wurtzite AlN [P63mc], C on N's site next to Ga on Al's site, charge 0, spin 1/2, about C1 symmetry, nucleus: N with 4 Al at 1.89 to 1.91 Å, 3.02 Å from the atom with the most spin
functional: PBEsol on HSE06 geometries
a_iso(¹⁴N): 3.03 MHz
axial part b of the ¹⁴N hyperfine interaction (A∥ = a_iso + 2b): 2.52 MHz
¹⁴N quadrupole coupling constant e²qQ/h: -0.18 MHz
Voronoi spin population of the atom: 0.048 electrons

wurtzite gallium nitride [P63mc, #186], magnesium–aluminum complex (Mg_Ga–Al_Ga), charge 0, spin 1/2, about C1 symmetry, nucleus: N with 3 Ga at 1.90 to 1.91 Å and 1 Mg at 2.04 Å, 3.34 Å from the atom with the most spin
functional: HSE06
remark: may not be the lowest state of this charge; not fully relaxed; the cell is far too small for this state
a_iso(¹⁴N): 0.66 MHz
axial part b of the ¹⁴N hyperfine interaction (A∥ = a_iso + 2b): 1.69 MHz
¹⁴N quadrupole coupling constant e²qQ/h: -1.89 MHz
EFG asymmetry (V_xx − V_yy)/V_zz: 0.14
Voronoi spin population of the atom: 0.031 electrons
local s-channel spin population (PAW-sphere projection): 0.001 electrons